Simulation summary

Calculations on Mg2AgIn2 (Amm2) with r2SCAN yield a mean Bader charge on magnesium atoms of 1.47 e, a mean Bader charge on silver atoms of -0.99 e and a mean Bader charge on indium atoms of -0.97 e.
Calculations on tetragonal intermetallic Au2TaAl (P4mm, No. 99) with r2SCAN yield a mean Bader charge on gold atoms of -0.80 e, a mean Bader charge on tantalum atoms of 0.36 e and a mean Bader charge on aluminum atoms of 1.24 e.
Calculations on Ti4HgGaN2 (P-6m2) with r2SCAN yield a mean Bader charge on titanium atoms of 1.48 e, a mean Bader charge on mercury atoms of -1.03 e, a mean Bader charge on gallium atoms of -1.01 e and a mean Bader charge on nitrogen atoms of -1.93 e.
Calculations on BaYMn2O6 (C2/m) with r2SCAN+U yield a mean Bader charge on barium atoms of 1.56 e, a mean Bader charge on yttrium atoms of 2.27 e, a mean Bader charge on manganese atoms of 1.89 e and a mean Bader charge on oxygen atoms of -1.27 e.
With r2SCAN, we obtain for rhombohedral intermetallic V3W3Al2 (R32, No. 155) a mean Bader charge on vanadium atoms of 0.67 e, a mean Bader charge on tungsten atoms of -1.41 e and a mean Bader charge on aluminum atoms of 1.10 e.
With r2SCAN, we obtain for tetragonal NaCmNb4O12 (I4/mmm, No. 139) a mean Bader charge on sodium atoms of 0.91 e, a mean net atomic charge of curium from Bader analysis of 2.21 e, a mean Bader charge on niobium atoms of 2.94 e and a mean Bader charge on oxygen atoms of -1.24 e.
Calculations on tetragonal intermetallic Sc2Cu3Ag (P4mm, No. 99) with r2SCAN yield a mean Bader charge on scandium atoms of 1.54 e, a mean Bader charge on copper atoms of -0.74 e and a mean Bader charge on silver atoms of -0.85 e.
With r2SCAN, we obtain for trigonal strontium chromium iridium oxide (SrCrIrO6) (P312, No. 149) a mean Bader charge on strontium atoms of 1.71 e, a mean Bader charge on chromium atoms of 2.08 e, a mean Bader charge on iridium atoms of 2.22 e and a mean Bader charge on oxygen atoms of -1.00 e.
Calculations on monoclinic potassium copper thorium telluride (K2Cu2ThTe4) (C2/m, No. 12) with r2SCAN+rVV10 yield a mean Bader charge on potassium atoms of 0.80 e, a mean Bader charge on copper atoms of 0.20 e, a mean Bader charge on thorium atoms of 2.01 e and a mean Bader charge on tellurium atoms of -1.00 e.
Calculations on hexagonal intermetallic TmZnAl (P63/mmc, No. 194) with r2SCAN yield a mean Bader charge on thulium atoms of 1.44 e, a mean Bader charge on zinc atoms of -1.55 e and a mean Bader charge on aluminum atoms of 0.11 e.
Calculations on orthorhombic intermetallic Y2PtIn3 (Pmm2, No. 25) with r2SCAN yield a mean Bader charge on yttrium atoms of 1.66 e, a mean Bader charge on platinum atoms of -1.66 e and a mean Bader charge on indium atoms of -0.55 e.
With r2SCAN, we obtain for Fe5Co6Si (Immm) a mean Bader charge on iron atoms of 0.32 e, a mean Bader charge on cobalt atoms of -0.26 e and a mean Bader charge on silicon atoms of -0.02 e.
Calculations on rhombohedral calcium copper fluoride (CaCuF6) (R-3m, No. 166) with r2SCAN yield a mean Bader charge on calcium atoms of 1.76 e, a mean Bader charge on copper atoms of 1.81 e and a mean Bader charge on fluorine atoms of -0.60 e.
Calculations on orthorhombic C5H5NOS (Pna21, No. 33) with r2SCAN+rVV10 yield a mean Bader charge on carbon atoms of 0.34 e, a mean Bader charge on hydrogen atoms of 0.09 e, a mean Bader charge on oxygen atoms of -1.19 e, a mean Bader charge on nitrogen atoms of -1.27 e and a mean Bader charge on sulfur atoms of 0.31 e.
Calculations on tetragonal intermetallic Mg5Ag2In (I4/mcm, No. 140) with r2SCAN yield a mean Bader charge on magnesium atoms of 1.40 e, a mean Bader charge on silver atoms of -2.18 e and a mean Bader charge on indium atoms of -2.66 e.
With r2SCAN, we obtain for tetragonal intermetallic Rh5Pt (P4/mmm, No. 123) a mean Bader charge on rhodium atoms of 0.04 e and a mean Bader charge on platinum atoms of -0.21 e.